Computed values

PBEsol gives Tl2ZrF6 (P-3m1, #164) ((0001) biaxial strain, ε∥ = +3%, ε⊥ = 0) a softest optical mode frequency at q = 0 (negative if unstable) of -43.19 cm^-1, a mean high-frequency relative permittivity of 2.955, an isotropically averaged refractive index n(λ → ∞) of 1.719 and a birefringence n∥ − n⊥ relative to the optic axis of -0.042.
r2SCAN predicts that Pd3In (Pm-3m, #221) (uniaxially strained by -1% along [001]) has a cell volume per atom of 16.0 A^3/atom.
LDA predicts that Cu3InGa2Te6 (Cm, #8) has a near-Fermi-level density of states (DOS, window half-width ≈ 0.4 eV) of 0.186 states/eV per atom.
MACE-MPA-0 (machine-learned potential) predicts that TlCd2BO3BrCl (R3, #146) (remark: without LO-TO splitting) has a highest optical phonon frequency at Γ of 1203 cm^-1.
rMS-RPBEl gives ScMnNiPt (F-43m) a near-Fermi-level density of states (DOS, window half-width ≈ 0.2 eV) of 0.634 states/eV per atom, a Fermi-surface average of vF of 5.238 10⁵ m/s, a spin polarization near the Fermi level of -19.08 % and a largest atomic spin magnetic moment of 4.038 Bohr magnetons.
PBEsol gives SrPbBr3Cl (Pmm2) a cell volume per atom of 31.2 A^3/atom.
HSE06 predicts that Lu2Hf2O7 (C2/m, #12) (with the lattice vectors of La2Hf2O7) has a computed VBM–CBM gap of 5.28 eV.
PET-OMat-S (machine-learned potential) gives CaZrIr2Al (I-4m2, #119) a C44 of 27.48 GPa, a polycrystalline Poisson's ratio ν (Hill average) of 0.368, a polycrystalline longitudinal sound velocity of 4.304 km/s, a polycrystalline shear wave velocity of 1.967 km/s and a θD from the mean sound velocity of 241.2 K.
HISS gives CaY3 (P4/mmm, #123) a computed VBM–CBM gap of 0.00 eV.
r2SCAN predicts that Sn5C4Ge (Cm) has an average first-shell bond length around the Sn site of 2.222 Å.
r2SCAN+D3(BJ) gives ZrPt3S3Se5 (Pm, #6) a ΔEf of -0.73 eV atom⁻¹.
HSE06 gives Ba2MgIn3 (Cm, #8) a computed VBM–CBM gap of 0.00 eV.